We ran ωB97X-D3(BJ) on gaseous SbH2(OtBu)⁺ (doublet, cation of: (tert-butoxo)dihydridoantimony) (remark: the ion is at best metastable) and found that its Hirshfeld charge on the Sb atom is 0.74 e, its Hirshfeld charge on each lone H on the central Sb is 0.04 e, its Hirshfeld charge on the tert-butoxo ligand is 0.17 e, its Hirshfeld spin population on the Sb atom is 0.54, its Hirshfeld spin population on each lone H on the central Sb is 0.09 and its Hirshfeld spin population on the tert-butoxo ligand is 0.30.
When gaseous SbMe2(NHtBu)⁻ (doublet, anion of: (tert-butylamido)dimethylantimony) is calculated with ωB97X-D3(BJ) (remark: the ion is at best metastable), the Hirshfeld charge on the Sb atom is 0.00 e, the least positive Hirshfeld charge on one methyl ligand is -0.31 e, the most positive Hirshfeld charge on one methyl ligand is -0.21 e, the Hirshfeld charge on the tert-butylamido ligand is -0.48 e, the Hirshfeld spin population on the Sb atom is 0.56 and the lowest Hirshfeld spin population on one methyl ligand is 0.03.